* orthorhombic MnNiGe [Pnma], (010) surface plane, 3.6 Å film: HSE06 magnetic moment 1.34 Bohr magnetons per atom